DFT results

| Formula | System | Functional | Remark | ⁶⁷Zn quadrupole coupling constant (C_Q) [MHz] | η (EFG) |
|---|---|---|---|---|---|
| low-density a-InGaZnO4 model with ρ = 4.75 g·cm⁻³ | Zn atom (bonded to 4 O at 1.90 to 2.02 Å), defect-free quenched configuration #2 | r2SCAN | such values missed their lab check; a learned potential made the glass | 22.0 | 0.37 |